Calculated properties

DFT-PBE run on WMoS2Te2, two-dimensional structure (remark: doubtful) finished: VBM depth below vacuum = 5.75 eV
DFT-PBEsol run on CdZn4SSe4 (Imm2), (100) surface, t_film = 4.0 Å finished: VBM depth below vacuum = 5.82 eV